formula, symmetry, system, method, remark, result
Cd2Mg2STe3, Pm, "Cl_S, substituted fraction x = 1/4", HSE06, -, calculated highest occupied to lowest unoccupied eigenvalue gap 0.000 eV
AlIn2PSb2, P3m1, -, r²SCANh, -, calculated largest energy gap near the Fermi level 0.252 eV; calculated highest occupied to lowest unoccupied eigenvalue gap 0.252 eV
LaBiTe, Pnma, "(100) surface, 4.0 Å film", PBEsol, -, E_vac − E_F 4.0 eV
potassium titanium fluoride (KTi2F7), Cmmm, -, r2SCAN, -, density of states within about 0.4 eV of the Fermi energy 0.259 states/eV per atom; spin polarization ratio near the Fermi energy 99.80 %; highest spin magnetic moment among all atomic sites 0.803 μ_B
intermetallic CaZn3Al, I4mm, -, r2SCAN, -, lattice parameter a 4.208 Å; unit-cell edge length c 10.75 Å
intermetallic MnCo5Al4, P4/mmm, "V_Al (q = 0) (site 1 of 2), supercell of 40 atoms", vdW-DF2, -, density of states within about 0.4 eV of the Fermi energy 0.612 states/eV per atom; spin polarization ratio near the Fermi energy 25.79 %; total spin moment m_s of the cell 17.07 μ_B; highest spin magnetic moment among all atomic sites 2.962 μ_B
Hf2ZrTi2S10, P-3m1, "neutral F interstitial, 45-atom cell, from the pure elements", LDA, doubtful: it includes the strain energy of another functional's geometry, formation energy -1.9 eV
intermetallic La3Ir, -, "(100)-oriented film, approximately 11 Å thick, with Y on the outermost La sites", HSE06, -, density of states within about 0.2 eV of the Fermi energy 0.962 states/eV per atom
barium strontium zinc fluoride (BaSr3Zn3F14), P31m, -, SevenNet-0+D3(BJ) (machine-learned potential), -, E_form -3.2 eV/atom
hafnium zirconium carbide (Hf3ZrC4), Pm-3m, -, PBEsol, "doubtful: the k-mesh, or the interpolation on it, may be too coarse", density of states within about 0.4 eV of the Fermi energy 0.098 states/eV per atom
hafnium nickel platinum silicide (Hf4NiPtSi6), Fmm2, -, optPBE-vdW, -, E_form -0.6 eV/atom
TaMoSSe3, P3m1, "neutral Ta interstitial, 48-atom cell, from the pure elements", rVV10, -, formation energy 0.6 eV
AsGa2In2P3, Cm, "Pb_In (next to 4 P), substituted fraction x = 1/8", DD-r²SCANH, "doubtful: a missing or small moment may come from starting with too little spin, or none", total spin moment m_s of the cell 0.000 μ_B; highest spin magnetic moment among all atomic sites 0.000 μ_B
intermetallic Zr2Co2Al, Immm, -, PBEsol, -, minimum optical phonon frequency ω_min at the Γ point (imaginary modes negative) 131.8 cm⁻¹
scandium indium aluminum nitride (Sc5In2AlN8), P2/m, "H_i (q = 0), 32-atom simulation cell, with respect to the elemental phases", BLYP, doubtful: it includes the strain energy of another functional's geometry, formation energy 1.8 eV
tantalum niobium silicide (TaNb2Si2), P4/mbm, "V_Si (q = 0), supercell of 30 atoms", TM, -, density of states within about 0.4 eV of the Fermi energy 0.480 states/eV per atom